Computed values

PbBiO(PO4) in P-1; DFT (r2SCAN); ΔE_f: -1.93 eV atom⁻¹
Ca3Al2O6 in R-3, carriers: electrons; HSE06 with spin-orbit coupling where it matters, over all directions; electron band mass: 0.46 m₀